- VTi3N4 (space group Cmmm): PBEsol DOS near EF (about ±0.2 eV) 0.469 states/eV per atom